## the reaction Pt(CH3)* → Pt(CH2)* + H* on Si-terminated PtSi(011) (axes b < a < c)
rev-vdW-DF2 results
remark: this method missed its lab check; the barrier may be too low, as DFT didn't follow the whole path
reaction barrier measured from the adsorbed reactant: 0.82 eV

## monoclinic HfO2(001) between Ti3AlC(001) electrodes, model's 12 Hf atoms bonded to six O in the monoclinic HfO2(001) in a stack
PBEsol on r2SCAN geometries results
remark: atoms' shifts narrowly missed their lab check; one small model of the interface; the stack's own moments are left out; the shift's zero is unsure by a few tenths of an eV; the frozen core made Hf's shifts 21% too large in test molecules
average initial-state Hf 4f BE shift vs. the mean BE in m-HfO<sub>2</sub>(001) at 3–5.5 Å from the metal: -0.18 eV
lowest value of the initial-state contribution to the Hf 4f binding energy shift, measured from the mean line in monoclinic HfO<sub>2</sub>(001) at a distance of 3 to 5.5 Å from the metal: -0.35 eV
highest initial-state ΔE<sub>B</sub>(Hf 4f) relative to the mean E<sub>B</sub> between 3 and 5.5 Å from the metal in monoclinic HfO<sub>2</sub>(001): -0.07 eV

## Ru(0001) with a quarter monolayer of atomic oxygen adsorbed at hcp hollows in a (2×2) arrangement, C atom (in C5H5; bonded to H and 2 C, and to Ru of the surface; C-C 1.43 to 1.47 Å, C-surface Ru 2.24 Å; one of 3 alike) of the adsorbed product of the step RuCp2 → Ru(C5H5)* + C5H5*, areal coverage of 0.99 per square nanometer
r2SCAN+rVV10 results
remark: the product may have lower forms
d_C-H: 1.08 Å
height relative to the topmost heavy atom of the surface before adsorption: 1.0 Å

## TiSi<sub>2</sub> (Fddd), freestanding (001) thin film (t = 0.64 nm), a < b < c setting, 3 atomic layers thick, ordered O adlayer on the top surface at 5.1 atoms/nm², T = 300 K, transport along [1-10]
r2SCAN meta-GGA results
remark: not checked against measurements
ballistic conductance per unit width: 2.55 G₀/nm
conductance per unit cross-section in the ballistic limit: 0.309 ×10¹⁵ S/m²
area-normalized ballistic conductance relative to bulk: 0.497
conductivity normalised by its bulk value at the same constant τ: 0.199
ballistic conductance ratio G/G<sub>clean</sub> (same crystallographic direction): 0.623

## Cd adatom on a free-standing 1H-WS<sub>2</sub> monolayer containing a single top-layer S vacancy, activated state for permeation through the membrane
r2SCAN+rVV10 results
height relative to the layer mid-plane (negative below): -1.75 Å
net atomic charge of Cd from Bader analysis: 0.64 e
Hirshfeld spin moment of Cd: 0.00 μB
net magnetic moment (spin): 0 μB
d<sub>min</sub>(Cd–S): 2.24 Å
d<sub>min</sub>(Cd–W): 2.68 Å

## amorphous In-Ga oxide (In:Ga = 2:1), O atom (neighbours In at 2.06 Å (which has 3 O), In at 2.08 Å (5 O), In at 2.11 Å (5 O); 4.18 Å from the defect) at an O vacancy holding one H (charge 0; as H on metal; the missing O was bonded to 2 In and 1 Ga; nearest metals Ga at 1.9 Å, In at 2.2 Å, In at 2.3 Å, In at 3.4 Å and In at 3.5 Å)
HSE06 on r2SCAN geometries results
remark: not checked against measurements; a learned potential made the glass; this form is never the stable one in HSE06
A<sub>iso</sub>(¹⁷O): -59.0 MHz
¹⁷O hyperfine principal value (smallest in magnitude): -42.5 MHz
intermediate-magnitude ¹⁷O A-tensor principal component: -43.0 MHz
largest-magnitude principal component of the oxygen-17 hyperfine interaction: -91.7 MHz

## gas-phase electron-impact dissociative ionization e + C<sub>3</sub>F<sub>6</sub> → CF<sub>2</sub>CFCF<sub>2</sub>⁺ + F + 2e, parent molecule: hexafluoropropene
r2SCAN-D4//ωB97X-D3(BJ) results
thermochemical threshold at 0 K: 12.59 eV

## interstitial Mo in amorphous W<sub>4</sub>N, initially placed in the largest voids and relaxed, averaged over sites
PBEsol on r2SCAN geometries results
remark: the same calculation in r2SCAN missed its lab check; a learned potential made the glass; other atoms move most in some hops; single hops understate the barrier to diffusion
minimum migration energy for one hop: 1.65 eV
formation energy of the saddle-point configuration of the lowest-barrier hop, with μ_Mo = E(bulk Mo): 2.45 eV

## HfB2 (P6/mmm), Ru on B's site, rich limits set by the pure elements or spontaneous vacancies, ignoring other compounds
RPBE on r2SCAN geometries results
remark: not checked against measurements; may not be converged with the cell's size
heat of solution of bulk ruthenium at the Hf-rich limit: 4.33 eV
heat of solution of bulk ruthenium at the B-rich limit: 5.80 eV

## low-density amorphous structure of InGaZnO<sub>4</sub> at 4.75 grams per cubic centimetre, O atom (bonded to 3 In and 1 Zn; 2.91 Å from the defect) at interstitial H (charge +1; as a hydroxyl; nearest metals Zn at 2.3 Å, Zn at 2.4 Å, In at 2.6 Å, Zn at 2.7 Å and Ga at 2.9 Å)
LAK on r2SCAN geometries results
remark: such values missed their lab check; a learned potential made the glass
¹⁷O quadrupole coupling constant (C_Q): -2.86 MHz

## neutral Ni atom interacting with a neutral Nb atom in vacuum, lowest-energy electronic solution found, vs. two non-interacting atoms
scalar-relativistic r2SCAN results
remark: not checked against measurements
E<sub>int</sub> at R = 0.25 Å: 11598.7 eV
E<sub>int</sub> at R = 0.3 Å: 7464.1 eV
E<sub>int</sub> at R = 0.35 Å: 4993.5 eV
E<sub>int</sub> at R = 0.4 Å: 3478.7 eV
E<sub>int</sub> at R = 0.45 Å: 2477.2 eV
E<sub>int</sub> at R = 0.5 Å: 1808.6 eV

## bare C54-TiSi<sub>2</sub>(001) vs. a-SiO<sub>2</sub> (4.1 OH/nm²), initial uptake of MoCl5 after the inhibitor butylphosphonic acid (100 Pa; a full layer wherever it stays), gas-phase precursor at a pressure of 10 Pa
transition-state theory on r2SCAN+rVV10 (no better than guessing on published processes) results
remark: this method missed its lab check on sticking probabilities; first steps on ideal surfaces, not a film's selectivity; one patch of a glass that a learned potential made; the slab has a lower form; this approach missed its lab check on selectivity; uptake on SiO2 is rough
base-10 logarithm of the TiSi<sub>2</sub>(001)-to-SiO<sub>2</sub> uptake rate ratio at 250 °C: 4.6

## pristine RuAl(110), surface Ru atom (bonded to 6 Al and 4 Ru, and to P of the adsorbate; level with the adsorbate-free surface's top heavy atom; one of 2 alike) beside reacted PCl3 (split into P (on Al and Ru) and 3 × Cl (on Al and Ru)), areal coverage of 1.00 per square nanometer
r2SCAN ΔSCF on r2SCAN+rVV10 geometries results
remark: its lab check passed, but had no case like this; other products may be lower
XPS chemical shift of Ru 3d5/2 from the substrate component: 0.36 eV
initial-state part of BE(Ru 3d5/2) − BE(substrate Ru 3d5/2): 0.31 eV
final-state relaxation term in BE(Ru 3d5/2) − BE(substrate Ru 3d5/2): 0.05 eV

## m-ZrO<sub>2</sub>, Ca-on-Zr substitution neighboring H at an interstitial site, charge -1, C1 symmetry, local vibrational mode: the 2nd highest of 2, a bend or wag of H across its bond to O
r2SCAN meta-GGA results
harmonic vibrational frequency: 1210 cm⁻¹
harmonic wavenumber with deuterium substituted for the hydrogen atom of the defect: 872 cm⁻¹

## beta-Ga<sub>2</sub>O<sub>3</sub>, Re-on-Ga substitution, ground-state configuration in each charge state
DD-r2SCAN results
remark: not checked against measurements
transition level ε(+3/+2) measured from the VBM: 1.51 eV
∂(ε(+3/+2) − E<sub>VBM</sub>)/∂P: -8 meV/GPa
linear pressure coefficient of E<sub>CBM</sub> − ε(+3/+2): 53 meV/GPa

## clean Cu(111), recoil ejection of Cu from the surface, 0.66 nm² cell at 0 K, one run after an energy transfer of 5.187 eV knocks the outermost Cu outward along the normal, initially 9 Cu–Cu bonds to the surface
r2SCAN molecular dynamics results
remark: may be off, as the trajectory didn't conserve energy well
normal component of the Cu kinetic energy after 132.1 fs: 0.73 eV
normal component of the Cu kinetic energy after 167.97 fs: 0.52 eV

## CH<sub>3</sub>NCH on δ-Ni<sub>2</sub>Si(100), Ni-terminated, in the b < a < c axis setting
r2SCAN+rVV10//rev-vdW-DF2 results
remark: the same calculation in rev-vdW-DF2 missed its lab check
E<sub>form</sub> (ref. CH<sub>4</sub>(g), NH<sub>3</sub>(g), H<sub>2</sub>(g)): 2.09 eV

## α-quartz SiO<sub>2</sub> (P3<sub>2</sub>21), B-on-Si substitution, ground-state configuration in each charge state
DD-r2SCAN results
remark: not checked against measurements
algebraically smallest eigenvalue of P<sub>ij</sub>, the elastic dipole tensor, in the -1 charge state with E<sub>F</sub> at the valence-band edge (positive if the crystal expands): -4.4 eV
middle eigenvalue of the elastic dipole tensor, charge state -1, E<sub>F</sub> at the valence band maximum (positive for lattice expansion): -4.2 eV
maximum principal elastic dipole, charge -1, E<sub>F</sub> − E<sub>VBM</sub> = 0 (positive for expansion): -1.1 eV

## Si<sub>0.5</sub>Ge<sub>0.5</sub>(100)-(2×1), with one Cl on each dimer atom, etch step (*Ge)2GeCl2 → the surface without it + GeCl2(g) (GeCl2 leaving; once the site has reacted with 1 Cl2), at a site where one Ge atom starts bonded to Cl at 2.14, Cl at 2.25, Ge at 2.43, Ge at 2.53 Å, 1.22 nm² cell
RPBE//r2SCAN+rVV10 results
remark: not checked against measurements; includes the strain of a crowded layer; one random arrangement of the alloy
surface reaction energy before product desorption: -1.12 eV

## the reaction WCl5* + AlH2* → WCl4* + AlH2Cl* on W(110)
r2SCAN+rVV10//rev-vdW-DF2 results
remark: the same calculation in rev-vdW-DF2 missed its lab check; the barrier may be far too high, as the path may not begin at the reactant's lowest pose; only an estimate, as no saddle converged
E<sub>act</sub> vs. separately adsorbed reactants: 0.63 eV

## Au adatom on freestanding h-BN monolayer with one missing hexagonal ring (six atoms), adsorbed state, 66-atom supercell of the sheet
HSE06+rVV10 on r2SCAN+rVV10 geometries results
highest occupied molecular orbital (HOMO) energy with respect to the vacuum on the atom's side of the sheet: -4.33 eV
LUMO energy referenced to vacuum at the atom-bearing face: -2.91 eV

## non-crystalline In–Ga–Zn oxide with [In]:[Ga]:[Zn] = 2:1:2, O atom (bonded to 2 In and 2 Zn; 3.64 Å from the defect) at an O vacancy (charge +2; the missing O was bonded to 2 In and 1 Zn; nearest metals In at 2.1 Å, In at 2.4 Å, Zn at 2.7 Å, Ga at 3.1 Å and Zn at 3.4 Å)
r2SCAN meta-GGA results
remark: not checked against measurements; a learned potential made the glass; without the cell's charged background, about 0.2 eV higher per unit of positive charge; with the core hole its sign may differ
O 1s XPS binding energy shift (initial-state approximation) referenced to the mean of all O sites in the defect-free film: -0.19 eV
change in the atom's initial-state O 1s binding energy on introducing the defect: 0.08 eV

## gas-phase reaction SbMe2(NEt2) → SbMe2 + NEt2
CCSD(T)//PBE0-D3(BJ) results
remark: not checked against measurements
DH_298 (bond dissociation enthalpy): 221.7 kJ/mol

## Ir(111)-(2×2) with 0.25 ML of O in fcc sites, C atom (in CH3In; bonded to 3 H and In) of reacted InMe3 (split into CH3In (on Ir) and 2 × CH3 (on Ir)), areal coverage of 0.98 per square nanometer
RPBE ΔSCF on r2SCAN+rVV10 geometries results
remark: its lab check passed, but had no case like this; other products may be lower
binding energy of the C 1s photoemission line (zero at the Fermi level, calibrated using one measured line): 283.92 eV

## gaseous W(CO)5(N2)⁺, doublet, cation of: pentacarbonyl(dinitrogen)tungsten
ωB97X-D3(BJ) results
highest Hirshfeld spin population among the CO ligands: 0.12
Hirshfeld spin population on the dinitrogen ligand: 0.06

## decomposition of surface-bound NH<sub>2</sub>N to surface-bound NHN and hydrogen adatom on Rh(111)
optB88-vdW//rev-vdW-DF2 results
remark: the same calculation in rev-vdW-DF2 missed its lab check
reaction barrier measured from the adsorbed reactant: 1.30 eV

## atomistic model 3 of SiO<sub>2</sub> on the basal planes of 4H-SiC, mean line of the regular C atoms inside the 4H-SiC in a stack
PBEsol ΔSCF on HSE06 geometries results
remark: one small model of the interface
C 1s core-electron binding energy (CEBE) from the 4H-SiC VBM, with one-line calibration to experiment: 282.28 eV

## *ScCl<sub>2</sub> + *H → *ScCl + *HCl on the mixed Al/Sc-terminated Al<sub>3</sub>Sc(111) surface
harmonic transition-state theory on RPBE//rev-vdW-DF2 results
remark: only an estimate, as no saddle converged
log10 k<sub>fwd</sub> (s⁻¹ per site, unit coverages) at 200 °C: -12.5
log10 k<sub>fwd</sub> (s⁻¹ per site, unit coverages) at 300 °C: -7.7
log10 k<sub>fwd</sub> (s⁻¹ per site, unit coverages) at 400 °C: -4.3
common logarithm of the rate constant of the back reaction in s⁻¹ per site, at 300 °C and unit coverages: 12.7

## otherwise H-covered Ge(001)-2×1, reaction Si2H6(g) → Si2H5* + H* (dissociative adsorption) at the two atoms of one dimer (bare Ge and bare Ge), 2.56 nm² cell
r2SCAN+rVV10 results
zero-point vibrational energy (ZPVE) correction to the barrier height, measured from the adsorbed state: -0.03 eV
ΔE<sub>ZPE</sub> of the TS with respect to the separated reactants: -0.01 eV
ZPE correction to the adsorption energy of the unreacted adsorbed state: 0.02 eV
zero-point correction to ΔE<sub>rxn</sub>, from the separated reactants to the product: 0.03 eV

## Ba<sub>3</sub>Ir<sub>4</sub>Ge<sub>16</sub> (I4/mmm), r²SCAN geometry
HSE06 + Boltzmann transport with a constant mean free path results
remark: not checked against measurements
transverse ordinary magnetoresistance Δρ/ρ<sub>0</sub> (three-axis mean, B × mean free path = 100 T·nm): 8.4 %
transverse ordinary magnetoresistance Δρ/ρ<sub>0</sub> (three-axis mean, B × mean free path = 1000 T·nm): 170 %
three-axis-averaged longitudinal orbital magnetoresistance at Bλ = 100 T·nm: 3.7 %
three-axis-averaged longitudinal orbital magnetoresistance at Bλ = 1000 T·nm: 38 %

## amorphous Si<sub>36</sub>O<sub>75</sub>H<sub>6</sub> cell representing SiO<sub>2</sub> with one OH per six silicon atoms, one H2O molecule, one amorphous cell, at its Si12O12 ring bottleneck, nearest atom 2.13 Å from the center in the gas-free matrix, minimum penetrant–matrix distance H–O 1.93 Å
rev-vdW-DF2 on r2SCAN+rVV10 geometries results
remark: not checked against measurements; the glass is a bond-switching model; a lower path may be missing
activation energy of permeability (peak of the lowest-barrier path across the glass, gas-phase reference): 0.28 eV
activation energy for diffusion, from the most stable site to the top of the easiest path through the glass: 0.94 eV

## amorphous indium-zinc oxide (1:3 In:Zn), O atom (bonded to 4 Zn; 2.58 Å from the defect) at interstitial H (charge +1; as a hydroxyl; nearest metals Zn at 2.3 Å, Zn at 2.4 Å, Zn at 2.5 Å, Zn at 2.6 Å and Zn at 2.7 Å)
r2SCAN meta-GGA results
remark: such values missed their lab check; a learned potential made the glass
¹⁷O quadrupole coupling constant (C_Q): 2.67 MHz
η (EFG): 0.18